Computed values

SrAuP [Cmc21], (010) surface, 11.5 Å film
functional: r²SCAN
surface energy γ: 0.8 J m-2